First-principles data

GGA-PBEsol run on Zn2MnNb3C in Fd-3m, No. 227 finished: total magnetic moment per atom = 0.31 μB/atom
r2SCAN+U+rVV10 run on InCoF7 in C222_1, No. 20 (remark: the magnetic order is undecided) finished: total magnetic moment per atom = 0.11 μB/atom
r2SCAN+rVV10 run on PdTe4 in R-3m finished: total magnetic moment per atom = 0.00 μB/atom
r2SCAN+rVV10 run on LaCo2As3 in C2/c (remark: the magnetic order is undecided) finished: total magnetic moment per atom = 0.20 μB/atom
r²SCAN run on MoCaN3 in C2/m, No. 12 finished: total magnetic moment per atom = 0.00 μB/atom
r2SCAN+rVV10 run on MnAg4O3S in P-1, No. 2 (remark: the magnetic order is undecided) finished: total magnetic moment per atom = 0.02 μB/atom
r²SCAN run on AuMg2 in Pnma, No. 62 finished: total magnetic moment per atom = 0.00 μB/atom
r²SCAN run on NbGe6 in P-1, No. 2 finished: total magnetic moment per atom = 0.00 μB/atom
r²SCAN run on CoK2N in I4/mcm, No. 140 finished: total magnetic moment per atom = 0.00 μB/atom
r²SCAN run on MnK2H4 in Pnma, No. 62 finished: total magnetic moment per atom = 0.00 μB/atom
r²SCAN run on NiPd5 in P-3m1 finished: total magnetic moment per atom = 0.46 μB/atom
r²SCAN run on Ag2Ir2O5 in P21/c finished: total magnetic moment per atom = 0.00 μB/atom
r²SCAN run on Ti2CaTe5 in P2/c, No. 13 finished: total magnetic moment per atom = 0.00 μB/atom
r2SCAN+U run on NiCu3O4 in P-1, No. 2 finished: total magnetic moment per atom = 0.04 μB/atom
r²SCAN run on Be3Li4O5 in C2, No. 5 finished: total magnetic moment per atom = 0.00 μB/atom
r2SCAN+U run on Hf2NiO6 in P-1, No. 2 finished: total magnetic moment per atom = 0.00 μB/atom
r²SCAN run on MnCu2 in P-3m1 finished: total magnetic moment per atom = 0.00 μB/atom
r2SCAN+rVV10 run on Be2ZnSe3 in I-4m2, No. 119 finished: total magnetic moment per atom = 0.00 μB/atom
r²SCAN run on magnesium cobalt sulfide in Fd-3m, No. 227 finished: total magnetic moment per atom = 0.00 μB/atom
r²SCAN run on BaSnRuO5 in Pmma finished: total magnetic moment per atom = 0.00 μB/atom
r²SCAN run on Zr5O3 in Imm2, No. 44 finished: total magnetic moment per atom = 0.00 μB/atom
r2SCAN+rVV10 run on Mg2SbI in I-42d, No. 122 finished: total magnetic moment per atom = 0.00 μB/atom
r2SCAN+U run on Zn7NiO8 in Cm finished: total magnetic moment per atom = 0.00 μB/atom
r2SCAN+rVV10 run on rhenium sulfide selenide in F-43m, No. 216 finished: total magnetic moment per atom = 0.00 μB/atom
r2SCAN+rVV10 run on W2ZrO7 in Pc, No. 7 finished: total magnetic moment per atom = 0.01 μB/atom
r2SCAN+rVV10 run on boron oxide in Cmcm, No. 63 finished: total magnetic moment per atom = 0.00 μB/atom
r²SCAN run on MnNiRhAl2 in I4mm (remark: the magnetic order is undecided) finished: total magnetic moment per atom = 0.79 μB/atom
r²SCAN run on FeSrO2 in Cmcm, No. 63 finished: total magnetic moment per atom = 0.00 μB/atom
r²SCAN run on TiHf2N4 in R-3m, No. 166 finished: total magnetic moment per atom = 0.00 μB/atom
r²SCAN run on Al3InO6 in Pna2_1, No. 33 finished: total magnetic moment per atom = 0.00 μB/atom
r²SCAN run on MgAg4CaO4 in P-1, No. 2 (remark: the magnetic order is undecided) finished: total magnetic moment per atom = 0.00 μB/atom
r2SCAN+rVV10 run on Cu5ThSb3 in P6_3/mmc, No. 194 finished: total magnetic moment per atom = 0.00 μB/atom